Simulation summary

HfPtNiAl (F-43m) / SevenNet-l3i5 (machine-learned potential) (remark: without LO-TO splitting) / highest optical phonon frequency at Γ 231 1/cm
SrPbTeO6 (P312) / r²SCAN (remark: without LO-TO splitting) / highest optical phonon frequency at Γ 674 1/cm
L12 CrNi3 (Pm-3m), uniaxially strained by +1% along [001] / r²SCAN (remark: without LO-TO splitting) / highest optical phonon frequency at Γ 290 1/cm
SnBi4S7 (P-3m1), +2.4% [11-20] uniaxial strain, lateral dimensions fixed / r2SCAN+rVV10 (remark: without LO-TO splitting) / highest optical phonon frequency at Γ 257 1/cm
Ni2B (I4/mcm), uniaxially strained by +1.2% along [001] / HSE06 (remark: without LO-TO splitting) / highest optical phonon frequency at Γ 456 1/cm
WPdPt (Cmcm), keeping the WPdNi lattice / PET-OMat-S (machine-learned potential) (remark: without LO-TO splitting) / highest optical phonon frequency at Γ 289 1/cm
Ti6Nb4CoPd (I4/mmm) / MACE-MPA-0 (machine-learned potential) (remark: without LO-TO splitting) / highest optical phonon frequency at Γ 238 1/cm
TiGeO4 (I-4m2), (110) in-plane biaxial strain of -3.6% / PBEsol (remark: without LO-TO splitting) / highest optical phonon frequency at Γ 767 1/cm
BaSb2Al2O7 (R32), +2.4% [11-20] uniaxial strain, lateral dimensions fixed / r²SCAN (remark: without LO-TO splitting) / highest optical phonon frequency at Γ 991 1/cm
Hf2OSe (P6_3/mmc) / PBEsol (remark: without LO-TO splitting) / highest optical phonon frequency at Γ 368 1/cm
In4AlGaP4Sb2 (P1) / PBEsol (remark: without LO-TO splitting) / highest optical phonon frequency at Γ 409 1/cm
Sr2Au2ZnSi5 (Amm2), uniaxially strained by -1% along [100] / MACE-MPA-0 (machine-learned potential) (remark: without LO-TO splitting) / highest optical phonon frequency at Γ 325 1/cm